DFT results

The reaction O-H* + Pd(acac)2 → O-Pd(acac)* + Hacac (first ligand exchange) on low-cristobalite SiO₂(101) carrying 4.9 single (Q³) SiOH groups per 100 Å² (1.63 nm² cell) was studied in r²SCAN+rVV10, where its Hirshfeld charge at the TS geometry of the Pd atom taking part in the reaction equals 0.55 e, its slab HOMO energy vs. vacuum after reaction (any gas-phase product removed) equals -5.65 eV, its lowest unoccupied orbital energy of the slab on the vacuum scale after the step, once any gaseous product has left equals -4.05 eV and its post-step minus pre-step surface dipole moment per cell (outward positive, any released gas excluded) equals 0.76 e Å.